First-principles data

Formula  Symmetry  Case  Theory  Result
Ru9Rh  P-6m2  +1.2% biaxial strain in the (0001) plane  r2SCAN  lattice constant a 2.739 Å; length of lattice vector c 21.24 Å; mass density 12.18 g/cm3; average nearest-neighbor distance 2.637 Å; min. Ru–1NN distance 2.618 Å; longest center-to-vertex distance in the Ru coordination polyhedron 2.739 Å
K2ClI  P4/mmm, No. 123  -  HSE06@PBE  calculated min. direct gap 5.243 eV